Simulation summary

1. SrRhAs (space group P2$_{1}$3, #198): DFT (LDA) density of states within about 0.4 eV of the Fermi level 0.335 states/eV per atom
2. Mo3MnGa2C2 (space group P3m1), neutral Mo vacancy (site 1 of 3), 32-atom cell, from the pure elements: DFT-PBEsol defect formation energy 1.98 eV
3. Heusler FeCo2Ge (space group Fm-3m), Sb substituting for Ge, 1 in 8: DFT-PBEsol density of states within about 0.4 eV of the Fermi level 1.156 states/eV per atom, net spin moment of the cell 43.43 μB, largest spin moment on one atom 2.804 μB
4. Sn3WSe8 (space group P-3m1): rSCAN (remark: doubtful: it includes the strain energy of another functional's geometry) energy of mixing from SnSe2 and WSe2 in the P-3m1 structure 44.53 meV/atom
5. ZrAuIn (space group P$\bar{6}$2m, #189), (10$\bar{1}$0) facet, 6.2 Å film: DFT-r2SCAN surface energy 1.57 J/m²
6. ScAgV2O7 (space group C2), neutral O vacancy (site 3 of 4), 33-atom cell: DFT-r2SCAN net spin moment of the cell 2 μB, largest spin moment on one atom 0.759 μB
7. LiCaSb (space group Pnma, #62): HSE12 onset of strong absorption (10 per μm) 2.473 eV, reflectance at 589 nm 33.58 %, refractive index at 589 nm 3.755, extinction coefficient at 589 nm 0.068, refractive index at 193 nm 1.232, extinction coefficient at 193 nm 2.279
8. Fe9Al15O32 (space group C2/m), N substituting for O (site 11 of 12), 1 in 32: DFT-r2SCAN (remark: not the ground state) lattice constant a 10.07 Å, lattice constant b 5.727 Å, lattice constant c 19.11 Å, mean distance from the doped site to its 4 nearest neighbours 1.897 Å, change in volume per atom -0.037 %